Ca1 O6 Pb2 Pt1 (space group Cmmm, #65) (at 5 GPa) was studied in mBEEF (remark: doubtful), where its DOS within ~0.2 eV of EF equals 0.141 states/eV per atom.